Calculated properties

Compound, System, Functional, Remark, Segregation energy relative to a substitutional site in bulk Mo (negative = favorable segregation) [eV]
Ru at a Σ17(530)[001] STGB of bcc Mo, "substituting for Mo 0.5 Å from the boundary plane, one solute atom per 0.87 nm²", r²SCAN, this method missed its lab check, -1.11